With DFT (PBEsol), we obtain for the band of the O-H stretch of hydrogen-bonded OH bonded to Si (one mode per cell) at the reacting site before the step O-H* + O-Ru(EtCp)* → (O)2Ru* + EtCpH (earlier: Ru(EtCp)(dmpd) binds at O-H and loses dmpd as Hdmpd; dmpd = 2,4-dimethylpentadienyl) on amorphous SiO2 with 4.1 OH per nm² (1.5 nm² cell) (remark: one small patch, and a learned potential made the glass) a mean bond length ⟨r⟩ of the stretching bonds of 1.040 Å.